First-principles data

Calculations on CuHg2GaSe4 (space group I-42m) with HSE06 yield a net magnetic moment μ of 0.00 μ_B/atom.